{"compound": "Ca2BiGaO6", "space_group": "No. 14", "system": "point defect V_{Ca}", "method": "r²SCAN with HSE06 band edges", "zero phonon line (electron capture at charge -1) [eV]": 1.38, "relaxation energy (electron capture at charge -1) [eV]": 0.67, "mean phonon energy (electron capture at charge -1) [meV]": 48, "lower bound on the Huang Rhys factor (electron capture at charge -1)": 14.0, "classical barrier to nonradiative capture (electron capture at charge -1) [eV]": 0.19, "emission peak if radiative (electron capture at charge -1) [eV]": 0.71}
{"compound": "Ni0.875Sn0.125O", "space_group": "No. 225", "system": "randomly mixed alloy", "method": "r²SCAN+U", "mixing energy [meV/atom]": 87.5, "interaction parameter [eV per shared site]": 1.600, "net spin moment [μB/atom]": 0.00, "density [g/cm³]": 6.82, "volume above Vegard's law [%]": 1.1}
{"compound": "Bi3In5S12", "space_group": "No. 12", "method": "r²SCAN", "volume [Å³/atom]": 23.5}
{"compound": "anhydrite II (CaSO4)", "system": "point defect Li_{Ca}", "method": "r²SCAN with HSE06 band edges", "remark": "further charges may be stable", "unpaired electrons (charge 0)": 1, "unpaired electrons (charge -1)": 0.00}
{"compound": "ordered AgSn0.5Si0.5Te2", "space_group": "No. 42", "system": "(110) face, Te termination above Te and Ag2SnSi, from the bulk band edges", "method": "r²SCAN+rVV10", "ionization potential [eV]": 4.96}
{"compound": "PrAuIn", "space_group": "No. 189", "system": "(10-10) face, Pr termination above Au", "method": "r²SCAN", "tensile surface stress averaged over directions [N/m]": 0.9}
{"compound": "La3YO6", "space_group": "No. 148", "system": "migration of the La vacancy, ion charge: 3, path: the easiest", "method": "HSE06 on a learned potential's paths", "migration barrier by its own sites alone [eV]": 2.11}
{"compound": "TaFeAs", "space_group": "No. 62", "method": "r²SCAN", "states at Fermi level with spin-orbit coupling [per eV per atom]": 0.56}
{"compound": "Sr2CuAgAs2", "space_group": "No. 187", "system": "(10-12) face, AgAs termination above 2 Sr, from the bulk band edges", "method": "HSE", "electron affinity [eV]": 2.52}
{"compound": "Cd2ZnS3", "space_group": "Imm2", "system": "(100) surface, ending in Cd2ZnS3 over Cd2ZnS3, from the bulk band edges", "method": "HSE", "ionization potential [eV]": 6.63}
{"compound": "Lu6WO12", "space_group": "No. 148", "system": "point defect Zr_{Lu}", "method": "r²SCAN with HSE06 band edges", "remark": "further charges may be stable", "unpaired electrons (charge +1)": 0.00, "unpaired electrons (charge 0)": 1}
{"compound": "PbTaS2", "space_group": "No. 194", "system": "(0001) face, Pb termination above S", "method": "r²SCAN", "work function [eV]": 2.89}